First-principles data

We ran optB88-vdW//r2SCAN+rVV10 on an inhibitor layer of butanethiol (bound by BuSH + NH2* → C4H9S* + NH3) on Si(100)-(2×1) surface with one NH₂ and one H per dimer and all NH₂ groups aligned on one side of the row (A = 1.18 nm² per cell) (remark: r2SCAN+rVV10 missed its lab check on layers' densities and losses; this layer may not form) and found that its incremental reaction energy per molecule from 0 to 0.8 molecules per nm² is -0.74 eV, its incremental reaction energy per molecule from 0.8 to 1.7 molecules per nm² is -0.78 eV, its incremental reaction energy per molecule from 1.7 to 2.5 molecules per nm² is -0.68 eV and its incremental reaction energy per molecule from 2.5 to 3.4 molecules per nm² is -0.60 eV.
We ran r2SCAN+rVV10 on an inhibitor layer of isopropanol (bound by iPrOH → C3H7O* + ½ H2) on pristine TiN(100) (A = 1.78 nm² per cell) (remark: this method missed its lab check on layers' densities and losses; its electronic state is in doubt) and found that its incremental reaction energy per molecule from 0 to 0.6 molecules per nm² is -1.50 eV, its incremental reaction energy per molecule from 0.6 to 1.1 molecules per nm² is -1.57 eV, its incremental reaction energy per molecule from 1.1 to 1.7 molecules per nm² is -1.61 eV, its incremental reaction energy per molecule from 1.7 to 2.2 molecules per nm² is -1.67 eV, its incremental reaction energy per molecule from 2.2 to 2.8 molecules per nm² is -1.60 eV and its incremental reaction energy per molecule from 2.8 to 3.4 molecules per nm² is -1.62 eV.
When an ordered monolayer of the carboxylic acid C3H6O2 (R-COOH → RCOO* + ½ H2, R = ethyl) on clean Cu(111) is calculated with optB88-vdW on rev-vdW-DF2 geometries (remark: not checked against measurements; a small difference, which magnifies errors), the reaction energy ΔEr per molecule inserted into the monolayer (from 3.64 to 4.55 molecules/nm², negative if downhill) is -1.3 eV and the reaction energy ΔEr per molecule inserted into the monolayer (from 4.55 to 5.21 molecules/nm², negative if downhill) is -0.5 eV.
We ran optB88-vdW//r2SCAN+rVV10 on an inhibitor layer of hexamethyldisilazane (bound by SiMe3(NHSiMe3) + H* → SiC3H9* + SiC3H11N) on amorphous SiO₂ with 4.1 OH/nm² (A = 1.45 nm² per cell) (remark: r2SCAN+rVV10 missed its lab check on layers' densities and losses; one patch of a glass that a learned potential made; the slab has a lower form) and found that its incremental reaction energy per molecule from 0 to 0.7 molecules per nm² is -0.94 eV, its incremental reaction energy per molecule from 0.7 to 1.4 molecules per nm² is -1.00 eV, its incremental reaction energy per molecule from 1.4 to 2.1 molecules per nm² is -0.69 eV, its incremental reaction energy per molecule from 2.1 to 2.8 molecules per nm² is -0.61 eV and its incremental reaction energy per molecule from 2.8 to 3.4 molecules per nm² is -0.33 eV.
When an inhibitor layer of butanethiol (bound by BuSH → C4H9S* + H*) on HfO₂ (amorphous, bare surface) (A = 1.19 nm² per cell) is calculated with r2SCAN+rVV10 (remark: this method missed its lab check on layers' densities and losses; one more molecule would fit; one patch of a glass that a learned potential made), the incremental reaction energy per molecule from 0 to 0.8 molecules per nm² is -2.28 eV and the incremental reaction energy per molecule from 0.8 to 1.7 molecules per nm² is -1.77 eV.
We ran rev-vdW-DF2//r2SCAN+rVV10 on an inhibitor layer of acetylacetone (enol) (bound by Hacac + OH* → C5H7O2* + H2O) on native copper oxide modeled as Cu₂O(100) with 5.6 bridging OH nm⁻² (A = 1.43 nm² per cell) (remark: r2SCAN+rVV10 missed its lab check on layers' densities and losses) and found that its incremental reaction energy per molecule from 0 to 0.7 molecules per nm² is -0.12 eV, its incremental reaction energy per molecule from 0.7 to 1.4 molecules per nm² is -0.16 eV, its incremental reaction energy per molecule from 1.4 to 2.1 molecules per nm² is -0.21 eV, its incremental reaction energy per molecule from 2.1 to 2.8 molecules per nm² is -0.30 eV and its incremental reaction energy per molecule from 2.8 to 3.5 molecules per nm² is 1.40 eV.
We ran r2SCAN+rVV10 on rev-vdW-DF2 geometries on an ordered monolayer of the carboxylic acid C5H10O2 (R-COOH → RCOO* + H*, R = butyl, H* on a surface anion) on bare (1̄11) surface of the monoclinic polymorph of ZrO₂ (remark: not checked against measurements; a small difference, which magnifies errors) and found that its reaction energy ΔEr per molecule inserted into the monolayer (from 2.25 to 4.51 molecules/nm², negative if downhill) is -1.6 eV.
We ran rev-vdW-DF2 on an ordered monolayer of the phosphonic acid C12H11O3P (R-PO(OH)2 → RPO3H* + ½ H2, R = biphenyl-4-yl) on clean Ru(0001) (remark: not checked against measurements; a small difference, which magnifies errors) and found that its reaction energy ΔEr per molecule inserted into the monolayer (from 3.17 to 3.97 molecules/nm², negative if downhill) is -3.2 eV and its reaction energy ΔEr per molecule inserted into the monolayer (from 3.97 to 4.54 molecules/nm², negative if downhill) is -2.4 eV.
We ran optB88-vdW//r2SCAN+rVV10 on an inhibitor layer of aniline (bound by aniline → C6H6N* + ½ H2) on bare Co(0001) (1.47 nm² cell) (remark: r2SCAN+rVV10 missed its lab check on layers' densities and losses) and found that its incremental reaction energy per molecule from 0 to 0.7 molecules per nm² is -1.27 eV, its incremental reaction energy per molecule from 0.7 to 1.4 molecules per nm² is -0.99 eV, its incremental reaction energy per molecule from 1.4 to 2 molecules per nm² is -0.82 eV and its incremental reaction energy per molecule from 2 to 2.7 molecules per nm² is -0.54 eV.
When an ordered monolayer of the carboxylic acid C12H24O2 (R-COOH → RCOO* + ½ H2, R = undecyl) on bare W(110) is calculated with BEEF-vdW on rev-vdW-DF2 geometries (remark: not checked against measurements; a small difference, which magnifies errors), the reaction energy ΔEr per molecule inserted into the monolayer (from 4.04 to 4.72 molecules/nm², negative if downhill) is -3.1 eV.
We ran optB88-vdW//r2SCAN+rVV10 on an inhibitor layer of 1-hexyne (bound by BuCCH → C6H9* + ½ H2) on clean Mo(110) (A = 1.54 nm² per cell) (remark: r2SCAN+rVV10 missed its lab check on layers' densities and losses) and found that its incremental reaction energy per molecule from 3.9 to 4.6 molecules per nm² is -2.78 eV, its incremental reaction energy per molecule from 4.6 to 5.2 molecules per nm² is -1.97 eV, its incremental reaction energy per molecule from 5.2 to 5.9 molecules per nm² is -2.06 eV and its incremental reaction energy per molecule from 5.9 to 6.5 molecules per nm² is -0.23 eV.
We ran rev-vdW-DF2//r2SCAN+rVV10 on an inhibitor layer of FC6H4NH2 (bound by FC6H4NH2 + OH* → C6H5NF* + H2O) on amorphous Al₂O₃ with 7.2 OH/nm² (A = 1.11 nm² per cell) (remark: r2SCAN+rVV10 missed its lab check on layers' densities and losses; one patch of a glass that a learned potential made; the slab has a lower form) and found that its incremental reaction energy per molecule from 0 to 0.9 molecules per nm² is 0.06 eV, its incremental reaction energy per molecule from 0.9 to 1.8 molecules per nm² is 0.04 eV and its incremental reaction energy per molecule from 1.8 to 2.7 molecules per nm² is 0.21 eV.